Simulation summary

crystal	space group	theory	remark	K0 [GPa]
Cu2Al2SSe3	C2	rVV10+U	-	64
Sn5CdSe6	C2/m	GGA-PBEsol	-	56
ZnCd2SeTe2	P3m1	LDA	-	50
BaNi2Ge2O7	I4/mmm	HSE	not the ground state	188
Zr3AuZn2	P4mm	GGA-PBEsol	-	122
CrFeCoSn	F-43m	PET-OMat-S (machine-learned potential)	-	138
TiNi4Cu	F-43m	SevenNet-0 (machine-learned potential)	-	183
RbYTe2	R-3m	GGA-PBEsol	-	30
MgZnSn2As4	I-4	PET-OMAD-S (machine-learned potential)	-	53
V5NbC2N4	Amm2	GGA-PBEsol	-	292
KAuS	Cmcm	GGA-PBEsol	-	16
Zr4GaZnC2	P-6m2	HSE	-	124